Simulation summary

formula & case & theory & result \\
\hline
gaseous GaCl3(NH3) & name: amminetrichlorogallium & ωB97X-D3(BJ) & Hirshfeld charge q(Ga) 0.41 e; Hirshfeld net atomic charge on each chlorine -0.25 e; q_Hirshfeld(NH3) 0.34 e \\
gaseous GaBr3(NHMe2)⁻ & doublet, anion of: tribromo(dimethylamine)gallium & ωB97X-D3(BJ) & Hirshfeld charge q(Ga) 0.17 e; lowest Hirshfeld partial charge on any Br atom -0.45 e; highest Hirshfeld charge on any Br atom -0.37 e; Hirshfeld charge on the dimethylamine ligand 0.06 e; Hirshfeld spin population on the Ga atom 0.52; lowest Hirshfeld spin population (N_α − N_β) on one Br atom 0.10 \\
gaseous Ga(acac)2⁻ & singlet, rearranged, anion of: bis(acetylacetonato)gallium & ωB97X-D3(BJ) & Hirshfeld charge q(Ga) 0.08 e \\
gaseous GaBr3(NCMe)⁺ & doublet, cation of: (acetonitrile)tribromogallium & ωB97X-D3(BJ) & Hirshfeld charge q(Ga) 0.46 e; lowest Hirshfeld partial charge on any Br atom -0.07 e; highest Hirshfeld charge on any Br atom 0.10 e; Hirshfeld charge on the acetonitrile ligand 0.41 e; Hirshfeld spin population on the Ga atom 0.01; lowest Hirshfeld spin population (N_α − N_β) on one Br atom 0.00 \\
gaseous GaMe(SiMe3) & name: methyl(trimethylsilyl)gallium & ωB97X-D3(BJ) & Hirshfeld charge q(Ga) 0.20 e; Hirshfeld charge of the methyl ligand -0.17 e; Hirshfeld charge on the trimethylsilyl ligand -0.03 e; Hirshfeld spin population on the Ga atom 0.71; Hirshfeld spin population on the methyl ligand 0.09; Hirshfeld spin population on the trimethylsilyl ligand 0.20 \\
gaseous GaMe2(OiPr)⁻ & doublet, anion of: isopropoxodimethylgallium & ωB97X-D3(BJ) & Hirshfeld charge q(Ga) 0.11 e; net charge on each methyl ligand from Hirshfeld population analysis -0.32 e; net Hirshfeld charge on the OiPr ligand -0.47 e; Hirshfeld spin population on the Ga atom 0.71; min. Hirshfeld spin on one Me ligand 0.10; maximum Hirshfeld spin on an individual methyl ligand 0.11 \\
gaseous GaHMe⁺ & singlet, cation of: hydrido(methyl)gallium & ωB97X-D3(BJ) & Hirshfeld charge q(Ga) 0.92 e; Hirshfeld partial charge on the terminal hydrogen bound to the central gallium -0.01 e; Hirshfeld charge of the methyl ligand 0.09 e \\
gaseous GaCl(OH)⁺ & singlet, cation of: chloro(hydroxo)gallium & ωB97X-D3(BJ) & Hirshfeld charge q(Ga) 0.99 e; Hirshfeld charge q(Cl) 0.06 e; Hirshfeld charge on the OH ligand -0.04 e \\